Compound & System & Functional & Remark & Result \\
\hline
amorphous indium gallium zinc oxide with an atomic ratio of In:Ga:Zn = 2:1:3 & O atom (bonded to 1 In and 3 Zn; 3.50 Å from the defect) at an O vacancy (charge +2; the missing O was bonded to 2 Ga and 2 Zn; nearest metals Ga at 1.9 Å, Zn at 2.4 Å, Ga at 2.4 Å, Zn at 2.5 Å and Zn at 3.6 Å) & r2SCAN meta-GGA & not checked against measurements; a learned potential made the glass; includes a lasting rearrangement of the glass; without the cell's charged background, about 0.2 eV higher per unit of positive charge; with the core hole its sign may differ & initial-state ΔBE(O 1s) vs. the O mean in the defect-free film 0.19 eV; initial-state O 1s core-level binding energy shift relative to the same atom in the defect-free structure 0.02 eV \\
amorphous In-Ga-Zn oxide (In:Ga:Zn = 1:4:1) & O atom (bonded to 2 Ga and 1 Zn; 3.52 Å from the defect) at an O vacancy (charge 0; the missing O was bonded to 3 Ga and 1 Zn; nearest metals Ga at 1.4 Å, Ga at 1.8 Å, Ga at 2.4 Å, Zn at 2.5 Å and Ga at 3.7 Å) & r2SCAN meta-GGA & not checked against measurements; a learned potential made the glass; with the core hole its sign may differ & initial-state ΔBE(O 1s) vs. the O mean in the defect-free film -0.66 eV; initial-state O 1s core-level binding energy shift relative to the same atom in the defect-free structure -0.06 eV \\
amorphous indium gallium zinc oxide with an atomic ratio of In:Ga:Zn = 2:1:2 & O atom (bonded to 3 In and 1 Zn; 3.46 Å from the defect) at interstitial H (charge -1; as a hydroxyl; nearest metals Zn at 2.4 Å, Zn at 2.5 Å, In at 2.7 Å, In at 2.9 Å and In at 3.0 Å) & r2SCAN meta-GGA & not checked against measurements; a learned potential made the glass; it may ionize in a larger cell; metals trap two of the electrons, and in HSE06 such forms are almost never as stable as charge +1; includes a lasting rearrangement of the glass; without the cell's charged background, about 0.2 eV higher per unit of positive charge; with the core hole its sign may differ & initial-state ΔBE(O 1s) vs. the O mean in the defect-free film -0.20 eV; initial-state O 1s core-level binding energy shift relative to the same atom in the defect-free structure -0.05 eV \\
amorphous In-Ga-Zn oxide (In:Ga:Zn = 3:2:1) & O atom (bonded to 3 In and 1 Ga; 3.25 Å from the defect) at an O vacancy with one H 6.8 Å away (charge +1; as H on metal; the missing O was bonded to 2 In, 1 Ga and 1 Zn; the metals nearest to the vacant site are Zn at 1.9 Å, In at 1.9 Å, Ga at 2.3 Å, In at 2.5 Å and In at 3.4 Å) & r2SCAN meta-GGA & not checked against measurements; a learned potential made the glass; includes a lasting rearrangement of the glass; without the cell's charged background, about 0.2 eV higher per unit of positive charge; with the core hole its sign may differ & initial-state ΔBE(O 1s) vs. the O mean in the defect-free film -0.07 eV; initial-state O 1s core-level binding energy shift relative to the same atom in the defect-free structure 0.62 eV \\
amorphous indium gallium zinc oxide with an atomic ratio of In:Ga:Zn = 1:1:2 & O atom (neighbours Zn at 1.91 Å (which has 4 O), Zn at 2.02 Å (4 O), Zn at 2.03 Å (4 O), In at 2.19 Å (5 O)), defect-free, quenched sample 8 & r2SCAN meta-GGA & not checked against measurements; a learned potential made the glass & initial-state ΔBE(O 1s) vs. the O mean in the defect-free film 0.52 eV \\
amorphous indium gallium zinc oxide with an atomic ratio of In:Ga:Zn = 5:1:6 & O atom (bonded to 1 In and 3 Zn; 2.98 Å from the defect) at interstitial H (charge +1; as a hydroxyl; nearest metals Zn at 2.4 Å, In at 2.5 Å, In at 2.6 Å, In at 2.7 Å and In at 3.0 Å) & r2SCAN meta-GGA & not checked against measurements; a learned potential made the glass; the structure isn't a minimum in HSE06; without the cell's charged background, about 0.2 eV higher per unit of positive charge; with the core hole its sign may differ & initial-state ΔBE(O 1s) vs. the O mean in the defect-free film 0.22 eV; initial-state O 1s core-level binding energy shift relative to the same atom in the defect-free structure 0.22 eV \\
glassy In$_2$O$_3$ & O atom (bonded to 3 In; 3.05 Å from the defect) at an O vacancy holding one H (charge +1; as H on metal; the missing O was bonded to 4 In; nearest metals In at 2.0 Å, In at 2.3 Å, In at 2.4 Å, In at 2.8 Å and In at 4.0 Å) & r2SCAN meta-GGA & not checked against measurements; a learned potential made the glass; without the cell's charged background, about 0.2 eV higher per unit of positive charge; with the core hole its sign may differ & initial-state ΔBE(O 1s) vs. the O mean in the defect-free film -0.56 eV; initial-state O 1s core-level binding energy shift relative to the same atom in the defect-free structure 0.07 eV \\
amorphous Ga-Zn oxide (Ga:Zn = 2:1) & O atom (bonded to 2 Ga and 1 Zn; 3.77 Å from the defect) at interstitial H (charge -1; as a hydroxyl; nearest metals Zn at 2.3 Å, Ga at 2.4 Å, Ga at 2.5 Å, Zn at 2.6 Å and Ga at 3.3 Å) & r2SCAN meta-GGA & not checked against measurements; a learned potential made the glass; it may ionize in a larger cell; metals trap two of the electrons; without the cell's charged background, about 0.2 eV higher per unit of positive charge; with the core hole its sign may differ & initial-state ΔBE(O 1s) vs. the O mean in the defect-free film 0.12 eV; initial-state O 1s core-level binding energy shift relative to the same atom in the defect-free structure 0.15 eV \\
a-GaZnO (Ga:Zn = 1:2) & O atom (bonded to 1 Ga and 2 Zn; 3.51 Å from the defect) at an O vacancy holding one H (charge -1; as H on metal; the missing O was bonded to 1 Ga and 2 Zn; nearest metals Zn at 1.4 Å, Ga at 1.6 Å, Zn at 2.3 Å, Zn at 3.2 Å and Zn at 3.3 Å) & r2SCAN meta-GGA & not checked against measurements; a learned potential made the glass; metals trap two of the electrons, and in HSE06 such forms are almost never as stable as charge +1; without the cell's charged background, about 0.2 eV higher per unit of positive charge; with the core hole its sign may differ & initial-state ΔBE(O 1s) vs. the O mean in the defect-free film -0.46 eV; initial-state O 1s core-level binding energy shift relative to the same atom in the defect-free structure -0.01 eV \\
a-InZnO (In:Zn = 2:1) & O atom (bonded to 4 In; 2.58 Å from the defect) at an O vacancy holding two H (charge 0; as two H on metals; the missing O was bonded to 4 In; nearest metals In at 1.9 Å, In at 2.1 Å, In at 2.4 Å, In at 2.6 Å and In at 3.4 Å) & r2SCAN meta-GGA & not checked against measurements; a learned potential made the glass; with the core hole its sign may differ & initial-state ΔBE(O 1s) vs. the O mean in the defect-free film 0.25 eV; initial-state O 1s core-level binding energy shift relative to the same atom in the defect-free structure -0.40 eV \\
a-GaZnO (Ga:Zn = 5:1) & O atom (bonded to 2 Ga and 2 Zn; 3.41 Å from the defect) at interstitial H (charge -1; as a hydroxyl; nearest metals Ga at 2.4 Å, Ga at 2.6 Å, Zn at 2.6 Å, Ga at 2.7 Å and Zn at 2.9 Å) & r2SCAN meta-GGA & not checked against measurements; a learned potential made the glass; metals trap two of the electrons; includes a lasting rearrangement of the glass; without the cell's charged background, about 0.2 eV higher per unit of positive charge; with the core hole its sign may differ & initial-state ΔBE(O 1s) vs. the O mean in the defect-free film 0.20 eV; initial-state O 1s core-level binding energy shift relative to the same atom in the defect-free structure 0.00 eV \\
amorphous indium gallium zinc oxide with an atomic ratio of In:Ga:Zn = 4:1:1 & O atom (bonded to 3 In; 3.10 Å from the defect) at an O vacancy holding one H (charge -1; as H on metal; the missing O was bonded to 4 In; nearest metals In at 1.9 Å, In at 1.9 Å, In at 2.2 Å, In at 2.7 Å and In at 3.9 Å) & r2SCAN meta-GGA & not checked against measurements; a learned potential made the glass; it may ionize in a larger cell; metals trap two of the electrons, and in HSE06 such forms are almost never as stable as charge +1; without the cell's charged background, about 0.2 eV higher per unit of positive charge; with the core hole its sign may differ & initial-state ΔBE(O 1s) vs. the O mean in the defect-free film -0.49 eV; initial-state O 1s core-level binding energy shift relative to the same atom in the defect-free structure 0.06 eV \\
amorphous Ga-Zn oxide (Ga:Zn = 1:1) & O atom (bonded to 2 Ga and 1 Zn; 3.12 Å from the defect) at an O vacancy holding one H (charge +1; as H on metal; the missing O was bonded to 2 Ga and 1 Zn; nearest metals Ga at 1.8 Å, Zn at 2.0 Å, Ga at 3.1 Å, Ga at 3.5 Å and Zn at 3.6 Å) & r2SCAN meta-GGA & not checked against measurements; a learned potential made the glass; without the cell's charged background, about 0.2 eV higher per unit of positive charge; with the core hole its sign may differ & initial-state ΔBE(O 1s) vs. the O mean in the defect-free film 0.41 eV; initial-state O 1s core-level binding energy shift relative to the same atom in the defect-free structure 0.15 eV \\
a-InGaO (In:Ga = 1:2) & O atom (bonded to 1 In and 2 Ga; 3.51 Å from the defect) (the higher in shift of 2 such) at an O vacancy (charge +2; the missing O was bonded to 2 In and 1 Ga; nearest metals In at 1.6 Å, Ga at 2.6 Å, In at 2.6 Å, Ga at 3.1 Å and Ga at 3.6 Å) & r2SCAN meta-GGA & not checked against measurements; a learned potential made the glass; includes a lasting rearrangement of the glass; without the cell's charged background, about 0.2 eV higher per unit of positive charge; with the core hole its sign may differ & initial-state ΔBE(O 1s) vs. the O mean in the defect-free film -0.63 eV; initial-state O 1s core-level binding energy shift relative to the same atom in the defect-free structure 0.02 eV \\
amorphous indium gallium zinc oxide with an atomic ratio of In:Ga:Zn = 2:3:1 & O atom (bonded to 2 Ga and 1 Zn; 3.04 Å from the defect) at an O vacancy with one H 2.6 Å away (charge -1; as H on metal; the missing O was bonded to 3 In; the metals nearest to the vacant site are In at 1.5 Å, In at 2.0 Å, In at 2.3 Å, Ga at 3.1 Å and Zn at 3.2 Å) & r2SCAN meta-GGA & not checked against measurements; a learned potential made the glass; metals trap two of the electrons, and in HSE06 such forms are almost never as stable as charge +1; without the cell's charged background, about 0.2 eV higher per unit of positive charge; with the core hole its sign may differ & initial-state ΔBE(O 1s) vs. the O mean in the defect-free film -0.44 eV; initial-state O 1s core-level binding energy shift relative to the same atom in the defect-free structure 0.07 eV \\
a-InGaO (In:Ga = 1:5) & O atom (bonded to 3 Ga; 1.68 Å from the defect) at interstitial H (charge +1; as a hydroxyl; nearest metals Ga at 2.5 Å, Ga at 2.6 Å, In at 2.8 Å, Ga at 2.8 Å and Ga at 2.8 Å) & r2SCAN meta-GGA & not checked against measurements; a learned potential made the glass; includes a lasting rearrangement of the glass; without the cell's charged background, about 0.2 eV higher per unit of positive charge; with the core hole its sign may differ & initial-state ΔBE(O 1s) vs. the O mean in the defect-free film 0.73 eV; initial-state O 1s core-level binding energy shift relative to the same atom in the defect-free structure 0.39 eV \\
a-InZnO (In:Zn = 1:3) & O atom (bonded to 1 In and 3 Zn; 3.36 Å from the defect) at an O vacancy (charge 0; the missing O was bonded to 4 Zn; nearest metals Zn at 1.2 Å, Zn at 1.5 Å, Zn at 2.6 Å, Zn at 3.0 Å and Zn at 3.0 Å) & r2SCAN meta-GGA & not checked against measurements; a learned potential made the glass; it may ionize in a larger cell; includes a lasting rearrangement of the glass; with the core hole its sign may differ & initial-state ΔBE(O 1s) vs. the O mean in the defect-free film 0.01 eV; initial-state O 1s core-level binding energy shift relative to the same atom in the defect-free structure 0.01 eV \\
a-InGaO (In:Ga = 2:1) & O atom (bonded to 2 In and 2 Ga; 2.70 Å from the defect) at an O vacancy holding one H (charge -1; as H on metal; the missing O was bonded to 1 In and 2 Ga; nearest metals In at 1.5 Å, Ga at 2.1 Å, Ga at 2.1 Å, In at 3.2 Å and Ga at 3.4 Å) & r2SCAN meta-GGA & not checked against measurements; a learned potential made the glass; the structure isn't a minimum in HSE06; it may ionize in a larger cell; metals trap two of the electrons, and in HSE06 such forms are almost never as stable as charge +1; without the cell's charged background, about 0.2 eV higher per unit of positive charge; with the core hole its sign may differ & initial-state ΔBE(O 1s) vs. the O mean in the defect-free film -0.27 eV; initial-state O 1s core-level binding energy shift relative to the same atom in the defect-free structure -0.14 eV \\
amorphous Ga-Zn oxide (Ga:Zn = 1:5) & O atom (bonded to 4 Zn; 3.78 Å from the defect) at interstitial H (charge +1; as a hydroxyl; nearest metals Zn at 2.3 Å, Zn at 2.4 Å, Zn at 2.4 Å, Ga at 2.6 Å and Zn at 3.1 Å) & r2SCAN meta-GGA & not checked against measurements; a learned potential made the glass; includes a lasting rearrangement of the glass; without the cell's charged background, about 0.2 eV higher per unit of positive charge; with the core hole its sign may differ & initial-state ΔBE(O 1s) vs. the O mean in the defect-free film -0.25 eV; initial-state O 1s core-level binding energy shift relative to the same atom in the defect-free structure 0.43 eV \\
a-InGaO (In:Ga = 1:1) & O atom (bonded to 1 In and 2 Ga; 3.73 Å from the defect) at an O vacancy (charge 0; the missing O was bonded to 1 In and 2 Ga; nearest metals In at 1.5 Å, Ga at 1.8 Å, Ga at 2.5 Å, Ga at 3.0 Å and Ga at 3.6 Å) & r2SCAN meta-GGA & not checked against measurements; a learned potential made the glass; with the core hole its sign may differ & initial-state ΔBE(O 1s) vs. the O mean in the defect-free film 0.28 eV; initial-state O 1s core-level binding energy shift relative to the same atom in the defect-free structure 0.04 eV \\
amorphous In-Zn oxide (In:Zn = 1:5) & O atom (bonded to 4 Zn; 3.38 Å from the defect) at interstitial H (charge -1; as a hydroxyl; nearest metals Zn at 2.2 Å, Zn at 2.3 Å, Zn at 2.4 Å, Zn at 2.4 Å and Zn at 2.5 Å) & r2SCAN meta-GGA & not checked against measurements; a learned potential made the glass; metals trap two of the electrons, and in HSE06 such forms are almost never as stable as charge +1; includes a lasting rearrangement of the glass; without the cell's charged background, about 0.2 eV higher per unit of positive charge; with the core hole its sign may differ & initial-state ΔBE(O 1s) vs. the O mean in the defect-free film -0.29 eV; initial-state O 1s core-level binding energy shift relative to the same atom in the defect-free structure -0.45 eV \\
a-InZnO (In:Zn = 1:1) & O atom (bonded to 3 In and 1 Zn; 2.62 Å from the defect) at interstitial H (charge -1; as H on metal; nearest metals Zn at 1.6 Å, In at 1.9 Å, Zn at 2.2 Å, In at 3.2 Å and In at 3.2 Å) & r2SCAN meta-GGA & not checked against measurements; a learned potential made the glass; usually not the lowest form at this charge; without the cell's charged background, about 0.2 eV higher per unit of positive charge; with the core hole its sign may differ & initial-state ΔBE(O 1s) vs. the O mean in the defect-free film -0.03 eV; initial-state O 1s core-level binding energy shift relative to the same atom in the defect-free structure -0.34 eV \\
a-InZnO (In:Zn = 5:1) & O atom (bonded to 1 In and 3 Zn; 2.56 Å from the defect) at an O vacancy with one H 2.8 Å away (charge -1; as H on metal; the missing O was bonded to 2 In and 1 Zn; the metals nearest to the vacant site are In at 1.8 Å, Zn at 1.9 Å, In at 2.5 Å, Zn at 2.7 Å and In at 3.6 Å) & r2SCAN meta-GGA & not checked against measurements; a learned potential made the glass; it may ionize in a larger cell; metals trap two of the electrons, and in HSE06 such forms are almost never as stable as charge +1; without the cell's charged background, about 0.2 eV higher per unit of positive charge; with the core hole its sign may differ & initial-state ΔBE(O 1s) vs. the O mean in the defect-free film 0.19 eV; initial-state O 1s core-level binding energy shift relative to the same atom in the defect-free structure -0.05 eV \\
amorphous In-Ga-Zn oxide (In:Ga:Zn = 1:1:4) & O atom (of a hydroxyl; neighbours Zn at 2.04 Å (which has 4 O), Zn at 2.16 Å (6 O), Zn at 2.19 Å (4 O); H at 0.964 Å; 0.96 Å from the defect) at interstitial H (charge -1; as a hydroxyl; nearest metals Zn at 2.5 Å, Zn at 2.7 Å, Zn at 2.8 Å, Zn at 2.8 Å and Ga at 3.0 Å) & r2SCAN meta-GGA & not checked against measurements; a learned potential made the glass; metals trap two of the electrons, and in HSE06 such forms are almost never as stable as charge +1; without the cell's charged background, about 0.2 eV higher per unit of positive charge; with the core hole its sign may differ & initial-state ΔBE(O 1s) vs. the O mean in the defect-free film 0.19 eV; initial-state O 1s core-level binding energy shift relative to the same atom in the defect-free structure -0.03 eV \\